* zinc-blende ZnS (F-43m), (110) surface, 5.7 Å film: DFT (PBEsol) surface energy σ 0.57 J/m^2